DFT results

Calculations on the gas-phase dissociation ZnMe(NC4H8)⁻ → Zn(NC4H8) + CH3⁻ (ligand: pyrrolidino) with ωB97M-V//ωB97X-D3(BJ) (remark: not checked against measurements; the ion is at best metastable) yield a dissociation energy at 0 K of 2.91 eV.

Calculations on gaseous SiCl2(NiPr2) (name: dichloro(diisopropylamido)silicon) with ωB97M-V without VV10//ωB97X-D3(BJ) (remark: not checked against measurements) yield a mean static electronic polarizability of 20.7 Å³.

With CCSD(T)//PBE0-D3(BJ), we obtain for the gas-phase reaction SiH3(NSi2H6) + HF → SiH3F + disilazane (NSi2H6: disilylamido) (remark: not checked against measurements; the barrier from the reactants' complex may be much higher) an activation enthalpy at 298 K (one step, from separated reactants) of 67.5 kJ/mol.

Calculations on one triplet O2 molecule in amorphous SiCN:H dielectric whose H atomic fraction is 39% (represented by Si36N22C28H54) (at one cell's bottleneck, in a ring of 12 Si, 5 C and 7 N atoms, centred 1.47 Å from the nearest atom of the undisturbed glass, closest contact O to H 2.00 Å) with transition-state theory on r2SCAN+rVV10 (remark: not checked against measurements; the glass is a bond-switching model; the search can miss sites where the gas takes an electron or reacts; uncertain by an order of magnitude or more; a real film may be far more permeable) yield a log10 of the permeability in mol/(m s Pa) (that cell's, dilute gas, 25 °C) of -34.1, a log10 of the permeability in mol/(m s Pa) (that cell's, dilute gas, 200 °C) of -27.2 and a log10 of the permeability in mol/(m s Pa) (that cell's, dilute gas, 400 °C) of -23.6.

Calculations on C on O's site next to N on O's site in α-Al2O3 [R-3c] (charge +2, spin 1/2, about C1 symmetry) with PBEsol on HSE06 geometries yield a net spin on all the Al atoms of 0.15 electrons, a net spin on all the C atoms of 0.50 electrons, a net spin on all the N atoms of 0.14 electrons and a net spin on all the O atoms of 0.20 electrons.

With r2SCAN+rVV10, we obtain for the reaction B-C + H2 → B-H + H-C of one molecule with one B-C bond in amorphous SiBCN with 8% H (modelled as Si28B24N54C8H10) (at one 1.64 Å bond picked for a low transition state, with the attacked B bonded to 1 N and 2 C, and the leaving C to 2 B and 2 Si at angles of 91°, 117° and 121° to the bond, with the molecule beside it, before it reacts) (remark: the glass is a bond-switching model) a Bader charge of the attacked B of 1.92 e, a Bader charge of the leaving C of -2.56 e, a Bader charge of the molecule's attacking H of -0.03 e and a Bader charge of the transferred H of 0.02 e.

Calculations on Nb on In's site in bixbyite In2O3 [Ia-3] (on the 24d site with 6 O neighbours at a mean 2.19 Å) with r2SCAN with HSE06 band edges + a hydrogenic model with r2SCAN's band mass (remark: less sure for a partly filled d or f shell; the host's gap may be too narrow) yield a transition level above valence band (+2/+1) of 2.50 eV, a transition level below conduction band (+2/+1) of 0.10 eV, a transition level above valence band (+1/0) of 2.58 eV and a transition level below conduction band (+1/0) of 0.03 eV.

Calculations on Cu at the (310)[001] Σ5 STGB of bcc Mo (substituting for Mo, 6.37 solute atoms per nm²) with LAK + Landauer transport (remark: the same calculation in r2SCAN missed its lab check on pure metals' clean boundaries; the solute changed the boundary's structure; may not be converged) yield a specific resistance added to the clean boundary's of 0.338 fΩ m², a specific resistance of 1.04 fΩ m², a mean electron reflection probability of 55.2 % and a Landauer conductance per area of 0.5306 ×10¹⁵ S/m².

Calculations on As_Ga in CuAu-type InGaAs2 (an ordered alloy, in its lowest form at each charge) with DD-r2SCAN (remark: not checked against measurements) yield a transition level above valence band (+1/0) of 0.52 eV, a pressure coefficient of the transition level's height above the valence band (+1/0) of 14 meV/GPa and a pressure coefficient of the transition level's depth below the conduction band (+1/0) of 86 meV/GPa.

With scalar-relativistic Hartree-Fock, we obtain for an isolated neutral La–Ir atom pair (lowest electronic state found, head-on collision, by centre-of-mass energy) (remark: not checked against measurements; lacks spin-orbit coupling, which matters here) a distance of closest approach (at 1 eV) of 1.887 Å, a distance of closest approach (at 3 eV) of 1.822 Å, a distance of closest approach (at 10 eV) of 1.678 Å, a distance of closest approach (at 30 eV) of 1.489 Å, a distance of closest approach (at 100 eV) of 1.249 Å and a distance of closest approach (at 300 eV) of 1.021 Å.

Calculations on gaseous Rh(MeCp)2 (name: bis(methylcyclopentadienyl)rhodium) with B2GP-PLYP-D3(BJ)//ωB97X-D3(BJ) (remark: not checked against measurements) yield a vertical ionization energy of 4.48 eV and an adiabatic ionization energy of 4.28 eV.

With LAK + Landauer transport, we obtain for the Si-terminated fluorite CoSi2(111) / 11.4 N atoms per nm² / Si-terminated fluorite CoSi2(111) junction (listed from the bottom up, close-packed rows parallel, the two leads twinned) (remark: the same calculation in r2SCAN missed its lab check on sharp joins of pure metals; an idealized interface; a lower structure may exist) a specific resistance of 11.7 fΩ m², a mean electron reflection probability of 90.6 % and a Landauer conductance per area of 0.07721 ×10¹⁵ S/m².

With B2GP-PLYP-D3(BJ)//ωB97X-D3(BJ), we obtain for the dissociative attachment of a free electron to RhI3 (gas phase, products RhI2⁻ and I) (remark: not checked against measurements; includes a large, rough spin-orbit shift; a ground state's spin is unsure) a thermochemical threshold energy at 0 K of -1.42 eV.

Calculations on AlH(N(CH3)3)* → AlH* + N(CH3)3* on the W(110) surface with r2SCAN+rVV10//rev-vdW-DF2 (remark: the same calculation in rev-vdW-DF2 missed its lab check) yield an activation barrier from the adsorbed reactant of 1.30 eV.

Calculations on adsorbed HF on β-phase Mo2N(001) with a mixed Mo–N termination with detailed balance with unit sticking on r2SCAN+rVV10//rev-vdW-DF2 (remark: the same calculation in rev-vdW-DF2 missed its lab check on binding energies) yield a log10 of the desorption rate constant in s⁻¹ (200 °C) of 8.4, a log10 of the desorption rate constant in s⁻¹ (300 °C) of 9.5 and a log10 of the desorption rate constant in s⁻¹ (400 °C) of 10.2.

With r2SCAN with semicore states, we obtain for an O atom (bonded to 4 In at 2.13 to 2.39 Å) in amorphous InGaZnO_x (In/Ga/Zn molar ratio 10/1/1) (defect-free, quenched sample 4) (remark: such values missed their lab check; a learned potential made the glass) a quadrupole coupling C_Q of ¹⁷O of 1.11 MHz.

Calculations on the reaction Si-O + HF → Si-F + H-O of one molecule with one Si-O bond in vitreous SiO2 (at one 1.62 Å bond picked as typical, with the attacked Si bonded to 4 O, and the leaving O to 2 Si at an angle of 128° to the bond, at the transition state) with r2SCAN+rVV10 (remark: a learned potential made the glass) yield an imaginary wavenumber with the rest of the glass held still of 463 cm-1, a distance from the attacked Si to the leaving O of 1.76 Å, a distance from the attacked Si to the molecule's F of 1.92 Å, a distance from the molecule's F to the transferred H of 1.26 Å and a distance from the leaving O to the transferred H of 1.11 Å.

Calculations on the aqueous conversion of [Ru(C2H7O7P2)(H2O)5]²⁺ (octahedral, doublet, ligand bound by 1 phosphoryl O, protonated at alcohol O and phosphoryl O ×3) to [Ru(C2H7O7P2)(H2O)4]²⁺ (octahedral, doublet, ligand bound by 1 alcohol OH and 1 phosphoryl O, protonated at coordinated alcohol O and phosphoryl O ×3) (balanced by liquid water; ligand, in any protonation state: 1-hydroxyethane-1,1-diphosphonate) with ωB97M-V/SMD//B3LYP-D4 with no outer waters (remark: not checked against measurements) yield a standard Gibbs energy change at 25 °C of 9.8 kJ/mol.

Calculations on monoclinic P21/c Hf0.5Zr0.5O2(001) (with water at a chemical potential of -1.5 eV from a free molecule's energy at 0 K, lowest termination found) with r2SCAN+rVV10 (remark: not checked against measurements) yield a water coverage of 3.8 H2O per nm².

Calculations on the gas-phase reaction Mo(cyclo[CH2CHCHCHCHCHCH])(CO)2 + Si(OH)(NH2)3 → MoH(cyclo[CH2CHCHCHCHCHCH])(OSi(NH2)3)(CO)2 (second reactant: a molecular model of a silanol on nitride; surface modeled: silicon nitride) with ωB97X-D3(BJ) yield a Hirshfeld charge on the Mo in the product of 0.43 e.

With B2GP-PLYP-D3(BJ)//ωB97X-D3(BJ), we obtain for Br⁻ formation from gaseous NCl2Br by electron-induced ion-pair dissociation, leaving NCl2⁺ (remark: not checked against measurements) a thermochemical threshold energy at 0 K of 7.77 eV.

With r2SCAN, we obtain for slip by 1/2[1-10] on (111) in BAs [F-43m] (in the glide set) (remark: not checked against measurements) a unstable stacking fault energy (also relaxed sideways) of 2486 mJ/m² and a fraction of the slip at the energy's maximum (also relaxed sideways) of 0.25.

With r2SCAN with HSE06 band edges, we obtain for Mo_i in boron nitride [#216] (remark: a lower state may be missing; not converged with the cell's size) a zero phonon line (electron capture at charge +1) of 3.36 eV, a relaxation energy (electron capture at charge +1) of 0.47 eV, a mean phonon energy (electron capture at charge +1) of 140 meV, a lower bound on the Huang Rhys factor (electron capture at charge +1) of 3.4, a classical barrier to nonradiative capture (electron capture at charge +1) of 4.43 eV and an emission width at 300 K (electron capture at charge +1) of 0.61 eV.

Calculations on AlH2(MeCp) adsorbed on Al/Sc-terminated Al3Sc(111) with r2SCAN+rVV10//rev-vdW-DF2 (remark: the same calculation in rev-vdW-DF2 missed its lab check; some starts fell apart, so it may be short-lived) yield an adsorption energy (negative if bound) of -1.96 eV and a formation energy (against Al(s), CH4(g) and H2(g)) of 5.99 eV.

Calculations on an In atom (neighbours O at 2.07, 2.13, 2.26 and 2.29 Å; nearest metal Zn at 2.93 Å; 1.61 Å from the defect) with the most spin in its sphere at an O vacancy (charge +1; the missing O was bonded to 3 In and 1 Ga; nearest metals In at 1.6 Å, Ga at 2.0 Å, In at 2.5 Å, In at 2.7 Å and Zn at 3.3 Å) in amorphous In-Ga-Zn oxide (In:Ga:Zn = 3:2:1) with r2SCAN (remark: a learned potential made the glass; it may ionize in a larger cell; this form is never the stable one in HSE06) yield a net s spin on the atom (in its PAW sphere) of 0.087 electrons, a net p spin on the atom (in its PAW sphere) of 0.022 electrons and a net d spin on the atom (in its PAW sphere) of 0.000 electrons.

With HISS, we obtain for Nb_Si in β-silicon nitride [#176] (net spin 0 μB at charge +1 and 1 μB at charge 0) (remark: this method missed its lab check) a transition level above valence band (+1/0) of 2.87 eV and a transition level below conduction band (+1/0) of 3.75 eV.

Calculations on a Si atom (bonded to 3 N at 1.70 to 1.74 Å and 1 O at 1.72 Å; 0.3 Å into the amorphous HfO2 from the SiO2/HfO2 interface nearest the channel's lower face) in a stack of HfO2/N-incorporated SiO2 on (001) silicon with r2SCAN ΔSCF on HSE06 geometries (remark: atoms' shifts narrowly missed their lab check; one small model of the interface; the frozen core made Si's shifts 12% too large in test molecules; includes this model's interface dipole) yield a core-level Si 2p binding-energy shift (relative to the mean line inside the Si) of 2.06 eV.

Calculations on CH3C(CH2)N* on Si-terminated NiSi2(111) with rev-vdW-DF2 yield a net Bader charge on the adsorbate of -1.29 e, a work function change on adsorption (one adsorbate per 1.15 nm²) of -0.74 eV and a highest harmonic wavenumber of the adsorbate of 3044 cm-1.

Calculations on gaseous [YH3]2 with PBE0-D3(BJ) yield a dipole moment of 0.00 D, a HOMO energy of -7.02 eV, a theoretical HOMO-LUMO gap of 5.33 eV, a zero-point energy of 93.0 kJ/mol, a standard entropy at 298 K of 295 J/(mol K) and a harmonic wavenumber of the strongest infrared band of 1413 cm-1.

Calculations on an O atom (bonded to 3 In and 1 Ga; to 4 In and 1 Ga without the defect; 2.62 Å from the defect) at an O vacancy holding one H (charge +1; as H on metal; the missing O was bonded to 4 In; nearest metals In at 2.2 Å, In at 2.3 Å, In at 2.4 Å, In at 2.5 Å and In at 3.7 Å) in non-crystalline In-Ga oxide of metal composition In:Ga = 1:1 with r2SCAN (remark: such values missed their lab check; a learned potential made the glass) yield a quadrupole coupling C_Q of ¹⁷O of 4.26 MHz and a field-gradient asymmetry η of 0.52.

With PBEsol (partly with r2SCAN force constants) + T-matrix and Boltzmann transport, we obtain for Co on Ga's site in zinc-blende GaAs [F-43m] (charge -1, 3 unpaired electrons, no free-carrier scattering, 1e20 defects/cm³) (remark: the same calculation in r2SCAN missed its lab check on dopants that give free carriers; the defect's scattering is probably a little low; leaves out scattering by the defect's spin or reorientation; the change in the bonds probably reaches beyond the atoms calculated) a lattice thermal conductivity at 200 K of 49.5 W/(m K), a lattice thermal conductivity at 400 K of 23.4 W/(m K) and a lattice thermal conductivity at 600 K of 14.9 W/(m K).

Calculations on Al_5/ZrN(100) (clean surface) (lowest form found, unreacted with the surface) with r2SCAN+rVV10 (remark: this method missed its lab check) yield a binding energy per atom against isolated adatoms (positive if bound) of 0.18 eV, an energy to detach one atom as an isolated adatom of -0.02 eV, an energy per atom relative to the bulk metal of -0.01 eV, a binding energy per atom against free atoms (positive if bound) of 3.75 eV and an energy to split into adsorbed clusters of 3 and 2 atoms of -0.02 eV.